Task: estimate the DFT-PBEsol result for Fe$_{5}$CoRh$_{2}$ in P4/mmm.
Answer: ΔE vs. I4/mmm order -6.200 meV per atom, Hill-averaged Poisson ratio 0.305, longitudinal sound speed in the polycrystalline material 6.106 km/s, v$_{t}$ (polycrystal) 3.236 km/s and elastic Debye temperature θ$_{D}$ 468.6 K

Task: estimate the optB86b-vdW result for Sc$_{2}$RuPd in Fm$\bar{3}$m.
Answer: density of states N(E) averaged over approximately E$_{F}$ ± 0.2 eV 0.375 states/eV per atom, Fermi velocity averaged over the Fermi surface 4.729 10⁵ m/s, polycrystalline shear modulus in the Voigt-Reuss-Hill approximation 54.35 GPa, polycrystalline Young's modulus (Hill) 144.4 GPa, elastic modulus C$_{11}$ 208.8 GPa and elastic modulus C$_{12}$ 106.3 GPa

Task: estimate the DFT (LDA) result for CdGeTe in P3m1.
Answer: formation enthalpy 0.04 eV atom⁻¹

Q: What does vdW-DF-cx give for an ultrathin sheet of GeSeTe (biaxial strain ε$_{∥}$ = +0.5%) (remark: without LO-TO splitting)?
A: The highest Γ-point phonon frequency is 245 cm-1.